Computed values

Crystal; System; Theory; Remark; 1D effective phonon energy ħΩ, charge 0, 0/-1 CCD [meV]; Franck–Condon relaxation energy in charge state -1 after a vertical transition from charge state 0 [eV]; HR factor, q = -1, starting at the q = 0 geometry; 1D effective phonon energy ħΩ, charge -1, 0/-1 CCD [meV]; Emission FWHM at 0 K for electron capture in charge state 0 [eV]
m-HfO₂; scandium substitutional on hafnium, total magnetization (μB): 1 for q = 0, 0 for q = -1; HISS; "the same atoms are lower as another defect; such values missed their lab check"; 30; 1.47; 40; 32; 0.57